Simulation summary

crystal, symmetry, method, result
Sc3HfSn2C2 (scandium hafnium tin carbide), P3m1, r2SCAN, energy of formation -0.8 eV/atom
Ba-La-Mg-Sn compound BaLaMg2Sn2, P-3m1, r2SCAN, field gradient Vzz (Sn) 0.27 ×10²¹ V/m²; field gradient's asymmetry (Sn) 0.00
BaLa3Se4 (barium lanthanum selenide), Cmmm, r²SCAN+rVV10, interband ε2 (3 eV) 0.70; interband ε2 (5 eV) 7.4
CsNaPaS3 (cesium sodium protactinium sulfide), P21/m, r²SCAN+rVV10, volume 31 Å³/atom